Within ωB97M-V//ωB97X-D3(BJ), gaseous GaBr3(thf) (name: tribromo(tetrahydrofuran)gallium) is found to have a Br 4p share of the orbital emptied by vertical ionization of 100 % and a root-mean-square radius of the orbital emptied by vertical ionization of 2.4 Å.